Simulation summary

With WC, we obtain for Cu2InAlS4 (I-42m) a hole effective mass (harmonic mean over directions) of 0.416 m_0.

With DFT-PBEsol, we obtain for triclinic Ba3SrIn2Ga2O10 (P1, triclinic) (remark: doubtful) a hole effective mass (harmonic mean over directions) of 0.706 m_0.

With r2SCAN+rVV10, we obtain for trigonal Cs2ThI6 (P-3m1, trigonal) (remark: doubtful) a hole effective mass (harmonic mean over directions) of 0.986 m_0.

With vdW-DF3-opt1, we obtain for Si3CN4 (Pm) a hole effective mass (harmonic mean over directions) of 0.595 m_0.